Computed values

As vacancy near the Al2O3/Ga-terminated GaAs(001) interface, 4.7 Å into the GaAs from interface 1, the upper cation-terminated (001) face of GaAs against Al2O3, site bonded to 4 Ga | HSE06 (remark: one site in one model) | net spin moment of the cell at charge 0: 1 μ_B | d_min(Ga–Ga) across the vacancy, q = 0: 2.85 Å | Hirshfeld spin moment of the Ga atom carrying the most spin, charge state 0: 0.36 μ_B
V_N near the HfO2/GaN(0001) interface, 1.5 Å into the GaN from interface 1 (Ga-face (0001) GaN against HfO2), site bonded to 4 Ga | HSE06 (remark: one site in one model; the defect moves or rebonds away from this site) | net spin moment of the cell at charge +3: 0.00 μ_B | d_min(Ga–Ga) across the vacancy, q = +3: 3.11 Å
magnesium substituting for gallium near the interface of amorphous Al2O3 on amorphous InGa3Zn2O8, a-InGa3Zn2O8 side, 0.3 Å from interface 1, site with 4 O nearest neighbors | HSE06 (remark: one site in one model) | net spin moment of the cell at charge 0: 1 μ_B | shortest bond distance from the Mg atom, to a neighbouring O, charge state 0: 1.970 Å | intrinsic atomic orbital charge, Mg atom, q = 0: 1.67 e | Hirshfeld spin moment of the O atom carrying the most spin, charge state 0: 0.86 μ_B
Zr on B's site in free-standing monolayer h-BN | HSE06 (remark: such sites, shapes and spins missed their lab check) | M_tot (spin only, q = -1): 2 μ_B | dNN(Zr–N), q = -1: 2.08 Å | Bader charge of the Zr atom in charge state -1: 1.18 e
O vacancy near the amorphous ZrO2/amorphous SiO2 interface, a-SiO2 side, 5.6 Å from interface 2, site with 2 Si nearest neighbors | HSE06 (remark: one site in one model) | net spin moment of the cell at charge +1: 1 μ_B | d_min(Si–Si) across the vacancy, q = +1: 3.81 Å | Hirshfeld spin moment of the Si atom carrying the most spin, charge state +1: 0.66 μ_B
O interstitial near the interface of SiO2 and Si0.75Ge0.25(001) strained to Si, 3.7 Å into amorphous SiO2 from interface 2, bonded to 1 O + 1 Si at charge 0 and to 2 Si at charge -2 | HSE06 (remark: one site in one model; the defect moves or rebonds away from this site) | net spin moment of the cell at charge -2: 0.00 μ_B | shortest bond distance from the O atom, to a neighbouring Si, charge state -2: 1.683 Å | intrinsic atomic orbital charge, O atom, q = -2: -0.94 e
an O vacancy with added N near the interface of SiO2 on Si(001) (model 3), 0.4 Å into the amorphous SiO2 from interface 1 | HSE06 (remark: one site in one model; the defect moves or rebonds away from this site; its rebonding leaves an atom further out short of a bond) | net spin moment of the cell at charge 0: 1 μ_B | shortest bond distance from the N atom, to a neighbouring Si, charge state 0: 1.737 Å | intrinsic atomic orbital charge, N atom, q = 0: -1.10 e | Hirshfeld spin moment of the Si atom carrying the most spin, charge state 0: 0.49 μ_B
Cu on Si's site near the interface of pseudomorphic Si0.75Ge0.25 on Si(001), depth 2.0 Å in Si (interface 1), site coordinated by 4 Si | HSE06 (remark: one site in one model) | net spin moment of the cell at charge -2: 1 μ_B | shortest bond distance from the Cu atom, to a neighbouring Si, charge state -2: 2.273 Å | intrinsic atomic orbital charge, Cu atom, q = -2: 0.67 e | Hirshfeld spin moment of the Cu atom carrying the most spin, charge state -2: 0.20 μ_B
an O vacancy with 2 N in place of 2 O beside it near the interface of monoclinic HfO2(001) on amorphous SiO2, 0.2 Å into the monoclinic HfO2 from interface 1 | HSE06 (remark: one site in one model; involves a charge at which two N have bonded as N2 or its anion; the defect moves or rebonds away from this site) | net spin moment of the cell at charge +5: 1 μ_B | Hirshfeld spin moment of the N atom carrying the most spin, charge state +5: 0.42 μ_B
C_O with an additional H near the a-SiO2/a-InGaZnO4 interface, model 2, 3.7 Å into the a-InGaZnO4 from interface 1 | HSE06 (remark: one site in one model; the passivant doesn't stay bonded at the defect; its depth differs with its charge) | net spin moment of the cell at charge +7: 0.00 μ_B
P_Si substitution at a Si dangling bond backed by two C and one N, near the interface of nitridated SiO2 on 4H-SiC(11-20), d = 0.7 Å into 4H-SiC from interface 2 | HSE06 (remark: one site in one model) | net spin moment of the cell at charge 0: 0.00 μ_B | shortest bond distance from the P atom, to a neighbouring N, charge state 0: 1.775 Å | intrinsic atomic orbital charge, P atom, q = 0: 0.68 e
an O vacancy with added F near the interface of SiO2 on relaxed Si0.25Ge0.75(001), 0.0 Å into the amorphous SiO2 from interface 1 | HSE06 (remark: one site in one model; its depth differs with its charge) | net spin moment of the cell at charge -1: 0.00 μ_B | shortest bond distance from the F atom, to a neighbouring Si, charge state -1: 1.602 Å | intrinsic atomic orbital charge, F atom, q = -1: -0.55 e
Fe on Pd's site in free-standing monolayer PdSe2 (pentagonal) | HSE06 (remark: such sites, shapes and spins missed their lab check) | M_tot (spin only, q = +1): 3 μ_B | dNN(Fe–Se), q = +1: 2.45 Å | Bader charge of the Fe atom in charge state +1: 0.97 e | M_tot (spin only, q = 0): 4 μ_B | dNN(Fe–Se), q = 0: 2.55 Å | Bader charge of the Fe atom in charge state 0: 1.02 e
an O vacancy with added H near the interface of amorphous HfO2 on monolayer MoS2, 1.1 Å into the amorphous HfO2 from interface 1 | HSE06+D3(BJ) (remark: one site in one model; its depth differs with its charge) | net spin moment of the cell at charge -1: 2 μ_B | shortest bond distance from the H atom, to a neighbouring Mo, charge state -1: 1.982 Å | intrinsic atomic orbital charge, H atom, q = -1: -0.18 e | Hirshfeld spin moment of the Mo atom carrying the most spin, charge state -1: 0.69 μ_B
Si dangling bond (backed by three C) with the Si replaced by P, near the interface of Al2O3 on 4H-SiC(0001), depth 0.9 Å in the 4H-SiC, Al2O3 on Si-face (0001), interface 1 | HSE06 (remark: one site in one model) | net spin moment of the cell at charge +1: 1 μ_B | shortest bond distance from the P atom, to a neighbouring C, charge state +1: 1.794 Å | intrinsic atomic orbital charge, P atom, q = +1: 1.01 e | Hirshfeld spin moment of the P atom carrying the most spin, charge state +1: 0.51 μ_B
oxygen vacancy near the interface of silicon (001) with HfSiO4, in a-HfSiO4, 0.8 Å from the Si(001)/HfSiO4 interface (top Si face, interface 1), site bonded to 2 Si | HSE06 (remark: one site in one model) | net spin moment of the cell at charge +2: 0.00 μ_B | d_min(Si–Si) across the vacancy, q = +2: 4.71 Å